First-principles data

formula  space group  case  functional  remark  result
C16H12MnN2O4  P-1  (011) surface, ending in NH over H (out of CH), C, C, 2 C (out of C2H) and H  r2SCAN+rVV10  -  energy of occupied surface states above the valence band maximum 0.21 eV; mean tensile surface stress (τ11 + τ22)/2 0.4 N/m
V2SiO5  Fddd  (001) facet, top layer half a layer of V, then 2 O  r2SCAN+U  -  surface energy 1.4 J/m2
alpha-SnSe  Pnma  In on Sn's site, in the growth that favours it most  r2SCAN+rVV10 with HSE06 band edges  -  defect formation energy at mid-gap 0.46 eV
rubidium copper vanadium sulfide RbCu2VS4  Ama2  Cu vacancy, 4a site (0, 0, 0.26), most favorable growth conditions for the defect  r2SCAN with HSE06 band edges  -  defect formation energy at mid-gap 0.24 eV
La3YIr8 intermetallic  R3m  neutral Y vacancy, yttrium-rich environment  r²SCAN  -  formation energy of the unrelaxed defect 4.36 eV; change in net magnetisation 0.0 μB
diamond cubic Si  Fd-3m  Al on Si's site next to In on Si's site  HSE06  shallow levels aren't counted  maximum stable defect charge q 0 e; lower limit of the stable charge-state range -2 e
BaIr2Cu intermetallic  R3m  (10-11) facet, top layer half a layer of Cu, then Ba  r²SCAN  -  electron work function 2.8 eV
MgCd4S5  I-4  self-trapped electron  r2SCAN+rVV10  no self-trapped carrier was found  polaron binding energy 0.00 eV